DFT results

Compound & System & Method & Remark & Result \\
\hline
CH$_{3}$CH$_{2}$CH$_{2}$* → CH$_{3}$CH$_{2}$CH* + H* on the Al-terminated D0₂₃ ZrAl$_{3}$(110) surface & - & harmonic transition-state theory on r2SCAN+rVV10//rev-vdW-DF2 & the same calculation in rev-vdW-DF2 missed its lab check on barriers & log10(k$_{1}$/s⁻¹), forward step, T = 200 °C 0.4; log10(k$_{1}$/s⁻¹), forward step, T = 300 °C 2.6; log10(k$_{1}$/s⁻¹), forward step, T = 400 °C 4.1; log10(k$_{rev}$/s⁻¹) at 300 °C, per site at unit coverages 0.7 \\
conversion of Ru(acac)2(CO)$_{2}$* to co-adsorbed Ru(acac)(CO)$_{2}$* and acac* on Ru(10$\bar{1}$5) covered beforehand with 5.9 CO per nm² & 1.69 nm² cell, acac: acetylacetonate & harmonic transition-state theory on RPBE//rev-vdW-DF2 & DFT didn't follow the whole path; may be too fast, as any rise to the separated fragments isn't counted; the reactant is unbound in this method, so this means little & log10(k$_{1}$/s⁻¹), forward step, T = 200 °C 10.0; log10(k$_{1}$/s⁻¹), forward step, T = 300 °C 10.9; log10(k$_{1}$/s⁻¹), forward step, T = 400 °C 11.5 \\